Crystal	Symmetry	Theory	Bulk modulus K [GPa]
Zr₈MgAl	P4/m, no. 83	DFT (PBEsol)	91